interstitial H in amorphous InGaZnO4 (cooled at 3 K/ps), charge -1, as a hydroxyl whose O is bonded to In at 2.13 Å, Zn at 2.29 Å, In at 2.35 Å, with the next O 1.51 Å from H / r²SCAN (remark: a learned potential made the glass; this method's wavenumbers just missed their lab check) / harmonic O-H stretch wavenumber 2916 cm-1 / O-H bond length 1.002 Å / Bader charge of H 0.63 e
interstitial hydrogen in amorphous indium gallium zinc oxide (In:Ga:Zn = 1:3:6), q = +1, hydroxyl, d(O–Ga) = 1.91 Å, d(O–In) = 2.23 Å, d(O–Zn) = 2.24 Å, d(H···O) = 1.74 Å to the next O / r²SCAN (remark: a learned potential made the glass; this method's wavenumbers just missed their lab check) / harmonic O-H stretch wavenumber 3132 cm-1 / O-H bond length 0.994 Å / Bader charge of H 0.61 e
interstitial hydrogen in amorphous indium gallium zinc oxide (In:Ga:Zn = 1:4:1), H in a hydroxyl, charge state q = -1, hydroxyl O attached to Ga at 1.86 Å and to Zn at 1.93 Å, next O 1.58 Å from this H / r²SCAN (remark: a learned potential made the glass; this method's wavenumbers just missed their lab check) / harmonic O-H stretch wavenumber 3077 cm-1 / O-H bond length 0.994 Å / Bader charge of H 0.65 e
interstitial hydrogen in amorphous indium zinc oxide (In:Zn = 5:1), q = +1, O–H group with O–In = 2.22, 2.26, 2.27 Å and H···O = 1.64 Å to the next O / r²SCAN (remark: a learned potential made the glass; this method's wavenumbers just missed their lab check) / harmonic O-H stretch wavenumber 2972 cm-1 / O-H bond length 1.002 Å / Bader charge of H 0.61 e
interstitial hydrogen in amorphous indium zinc oxide (In:Zn = 1:5), q = +1, O–H group with O–Zn = 1.97, 2.09, 2.22 Å and H···O = 1.67 Å to the next O / r²SCAN (remark: a learned potential made the glass; this method's wavenumbers just missed their lab check) / harmonic O-H stretch wavenumber 3135 cm-1 / O-H bond length 0.993 Å / Bader charge of H 0.60 e
interstitial hydrogen in amorphous indium gallium oxide (In:Ga = 3:1), charge +1 (hydroxyl), O–Ga bond lengths 1.91 and 1.95 Å, H to next O 1.88 Å / r²SCAN (remark: a learned potential made the glass; this method's wavenumbers just missed their lab check) / harmonic O-H stretch wavenumber 3416 cm-1 / O-H bond length 0.978 Å / Bader charge of H 0.59 e
interstitial hydrogen in amorphous indium gallium zinc oxide (In:Ga:Zn = 2:2:1), charge -1 (hydroxyl), O–In bond lengths 2.23 and 2.25 Å, H to next O 1.67 Å / r²SCAN (remark: a learned potential made the glass; this method's wavenumbers just missed their lab check) / harmonic O-H stretch wavenumber 3238 cm-1 / O-H bond length 0.986 Å / Bader charge of H 0.59 e
interstitial hydrogen in amorphous indium gallium zinc oxide (In:Ga:Zn = 3:1:2), q = -1, O–H group with O–In = 2.16, 2.17 Å, O–Zn = 2.25 Å, H···O = 1.88 Å to the next O / r²SCAN (remark: a learned potential made the glass; this method's wavenumbers just missed their lab check) / harmonic O-H stretch wavenumber 3439 cm-1 / O-H bond length 0.981 Å / Bader charge of H 0.60 e